Calculated properties

PBEsol gives zinc-blende GeSn a longitudinal speed of sound in a polycrystal of 4.103 km/s, a transverse speed of sound in a polycrystal of 2.355 km/s and an elastic Debye temperature of 254.8 K.